First-principles data

With PET-MAD-S 1.6 (machine-learned potential), we obtain for cubic YAl₃N₄ [Pm3̄m] an atomic volume of 10 Å³ per atom.
Calculations on monoclinic YSc₂InN₄ [P2/m] with r2SCAN yield a hole effective mass mh* harmonically averaged over directions of 0.446 m_e.
Calculations on a sheet of SnNiBr4 with WC yield a VBM depth below vacuum of 5.7 eV.
Calculations on cubic K₃Bi [Fm3̄m] (+2% [110] uniaxial strain, lateral dimensions fixed) with PBEsol (remark: without LO-TO splitting) yield a highest optical phonon frequency at Γ of 111 cm⁻¹.
With RPBE, we obtain for IrCo2Cu2Al10 [P4mm] an average DOS within approximately ±0.4 eV of the Fermi level of 0.463 states/eV per atom.
Calculations on orthorhombic Hf₂VNbSi₄ [Pmmm] with PBE yield an atomic volume of 16 Å³ per atom.
Calculations on trigonal TiPt₂S₃Se₃ [P3m1] with MACE-MPA-0 (machine-learned potential) (remark: doubtful: it includes the strain energy of another functional's geometry) yield an E_form of -0.6 eV/atom.
Calculations on PtNi3Ge4 [Pmc21] with WC yield an average DOS within approximately ±0.4 eV of the Fermi level of 0.314 states/eV per atom.